The (001) surface plane of tetragonal LiAlH₄ (I4₁/a, tetragonal) (7.8 Å film) was studied in rev-vdW-DF2 (remark: doubtful: it includes the strain energy of another functional's geometry), where its surface energy per unit area equals 0.2 J/m^2.

Within r²SCAN+D3(BJ), the (11-20) surface of Ti2PdN (R-3m) (8.8 Å film) is found to have a surface energy per unit area of 2.6 J/m^2.